- Ga5P4As [R3m]: LDA lattice constant a 3.846 Å, lattice constant c 47.11 Å, density 4.519 g/cm³, mean distance to the nearest neighbour 2.343 Å
- Fe4RuPd [Cmme]: GGA-PBE lattice constant a 2.911 Å, lattice constant b 4.293 Å, lattice constant c 24.93 Å, density 9.185 g/cm³, mean distance to the nearest neighbour 2.476 Å, shortest distance from Pd to its first shell of neighbours 2.594 Å
- Ga5InAs6 [P3m1], uniaxial strain ε = -2% along [0001]: GGA-PBEsol lattice constant a 4.050 Å, lattice constant c 19.64 Å, density 5.433 g/cm³, mean distance to the nearest neighbour 2.445 Å, shortest distance from As to its first shell of neighbours 2.420 Å, longest distance from As to its first shell of neighbours 2.599 Å
- SnSi7C8 [P3m1], (0001) biaxial strain, ε = +1.2%: r²SCAN lattice constant a 3.176 Å, lattice constant c 20.59 Å, density 3.798 g/cm³, mean distance to the nearest neighbour 1.898 Å, shortest distance from C to its first shell of neighbours 1.843 Å, longest distance from C to its first shell of neighbours 2.051 Å